DFT results

compound  space group  case  theory  result  experiment
potassium nitrate-III  -  -  rev-vdW-DF2  E_form -1.10 eV per atom  KNO3 (niter, Pnma): formation enthalpy -494.5 kJ/mol (298 K)
HgCd₂Se₃  Cc  -  AMSET without the carriers' screening of phonons (r²SCAN's bands fitted to HSE06's, with spin-orbit coupling)  hole mobility at room temperature (AMSET) 26 cm²/Vs; AMSET power factor S²σ at optimal hole doping at room temperature 6.1 μW/(cm K²); S (AMSET, p = 10¹⁹ cm⁻³, T = 300 K) 304 μV K⁻¹; figure of merit zT at room temperature and optimal hole doping, using an assumed value of κl 0.15; hole drift mobility along the second-best axis at room temperature from AMSET 26 cm²/Vs; hole POP scattering rate at room temperature (undoped crystal) 92.2 per ps  -
Bi₂ScS₄Cl  C2/m  -  phonons at Γ and the response to a field (r²SCAN+rVV10)  DC dielectric constant specified in the AMSET settings 37.8; ħω_po 27 meV  -
Sn2Te3  Pnma  (102) surface  r²SCAN+rVV10  surface energy per unit area 0.26 J/m²  -
MgCd2ZnS4  I-4  -  r²SCAN+rVV10  cell volume per atom 22.8 Å^3/atom  -
KYTe₂  R3̄m  -  r²SCAN+rVV10  theoretical density 4.55 g/cm³; ΔE vs. competing phases -161 meV/atom; atomization energy per atom 4.23 eV per atom  -
kesterite copper zinc silicon sulfide  -  -  AMSET without the carriers' screening of phonons (r²SCAN's bands fitted to HSE06's, with spin-orbit coupling)  polar optical phonon (POP) fraction of intrinsic electron scattering at room temperature 90 %; AMSET peak σS² along the most favourable axis divided by σS² along the least favourable axis at equal n-type doping and 300 K 1.5; maximum n-type power factor along the best axis at room temperature (AMSET) 6.3 μW/(cm K²); electron conductivity σn at room temperature (10¹⁹ electrons/cm³, AMSET) 162 S/cm; electron mobility at n = 10¹⁹ cm⁻³ and 300 K (AMSET) 101 cm²/Vs  -
Y3Pd2Au3  P4/mmm  -  r²SCAN  shear modulus G 37 GPa; tensile modulus 99 GPa  -